First-principles data

- GaAs (space group F$\bar{4}$3m, no. 216), Ga-on-As substitution in the Ga core of the 90° partial dislocation (Shockley type), Burgers vector 1/6⟨112⟩, line along ⟨110⟩, glide plane (111), core structure: glide set, with the double-period reconstruction, one defect per 16.0 Å of line: HSE06 on r²SCAN geometries (remark: the same calculation in r2SCAN missed its lab check in Si) dislocation binding energy with the Fermi level at the middle of the band gap, positive if attractive, defect charge -1 in the bulk and 0 at the dislocation core 1.36 eV, binding energy to the dislocation in charge state 0 (positive = attractive) 1.72 eV
- SiC (space group P6$_3$mc, no. 186), C vacancy at the Si-core 90° basal Shockley partial, 4H polytype, Burgers vector 1/3⟨1-100⟩, line along ⟨11-20⟩, glide plane (0001), core structure: glide set, with the double-period reconstruction, one defect per 12.3 Å of line: HSE06 on r²SCAN geometries (remark: the same calculation in r2SCAN missed its lab check in Si) dislocation binding energy with the Fermi level at the middle of the band gap, positive if attractive, defect charge +2 in the bulk and 0 at the dislocation core 2.28 eV, binding energy to the dislocation in charge state +2 (positive = attractive) 1.39 eV, binding energy to the dislocation in charge state +1 (positive = attractive) 1.99 eV, binding energy to the dislocation in charge state 0 (positive = attractive) 2.54 eV, binding energy to the dislocation in charge state -1 (positive = attractive) 2.94 eV, binding energy to the dislocation in charge state -2 (positive = attractive) 3.00 eV
- Si (space group Fd$\bar{3}$m, no. 227), arsenic replacing silicon at the Shockley partial of 30° character, Burgers vector 1/6⟨112⟩, line along ⟨110⟩, glide plane (111), core structure: glide set, with its core atoms paired along the line, one defect per 15.4 Å of line: r²SCAN (remark: this method missed its lab check) binding energy to the dislocation (positive = attractive) at a Fermi level 0.14 eV above the VBM 0.11 eV, binding energy to the dislocation (positive = attractive) at a Fermi level 0.73 eV above the VBM 0.11 eV
- GaN (space group P6$_3$mc, no. 186), Al_Ga at an a-type edge threading dislocation, Burgers vector 1/3⟨11-20⟩, line along [0001], glide plane (1-100), core structure: 5/7 ring, one defect per 10.4 Å of line: HSE06 on r²SCAN geometries (remark: the same calculation in r2SCAN missed its lab check in Si) binding energy to the dislocation (positive = attractive) at a Fermi level 1.6 eV above the VBM 0.19 eV, binding energy to the dislocation (positive = attractive) at a Fermi level 2.8 eV above the VBM 0.19 eV
- Al (space group Fm$\bar{3}$m, no. 225), yttrium replacing aluminum at the 60-degree (1/2)⟨110⟩ dislocation, b = 1/2⟨110⟩, line direction ⟨110⟩, slip plane (111), defect spacing of 8.5 Å along the line: RPBE on PBEsol geometries (remark: the same calculation in r2SCAN missed its lab check) dislocation binding energy E$_b$ (E$_b$ > 0 means attraction) 0.72 eV
- W (space group Im$\bar{3}$m, no. 229), substitutional Cr on the W site at the 1/2⟨111⟩ edge dislocation, b = 1/2⟨111⟩, line direction ⟨112⟩, slip plane (110), defect spacing of 7.7 Å along the line: RPBE on PBEsol geometries (remark: the same calculation in r2SCAN missed its lab check) dislocation binding energy E$_b$ (E$_b$ > 0 means attraction) 0.85 eV
- Ir (space group Fm$\bar{3}$m, no. 225), substitutional Si on the Ir site at the 1/2⟨110⟩ edge dislocation, b = 1/2⟨110⟩, line direction ⟨112⟩, slip plane (111), defect spacing of 9.4 Å along the line: RPBE on PBEsol geometries (remark: the same calculation in r2SCAN missed its lab check in other metals) dislocation binding energy E$_b$ (E$_b$ > 0 means attraction) 0.89 eV
- Cu (space group Fm$\bar{3}$m, no. 225), cobalt replacing copper at the 60-degree (1/2)⟨110⟩ dislocation, b = 1/2⟨110⟩, line direction ⟨110⟩, slip plane (111), defect spacing of 7.6 Å along the line: RPBE on PBEsol geometries (remark: the same calculation in r2SCAN missed its lab check; only the best place tried, as it's hardly bound or is repelled) dislocation binding energy E$_b$ (E$_b$ > 0 means attraction) 0.03 eV